With r2SCAN+rVV10, we obtain for amorphous Ge27Sb10Se34Te29 (remark: a learned potential made the glass) a harmonic heat capacity (500 K) of 0.257 J/(g K) and a harmonic heat capacity (600 K) of 0.258 J/(g K).

With r2SCAN+rVV10, we obtain for amorphous Ga-In-O (cation ratio Ga:In = 62:38) (remark: a learned potential made the glass) a harmonic heat capacity (500 K) of 0.503 J/(g K) and a harmonic heat capacity (600 K) of 0.519 J/(g K).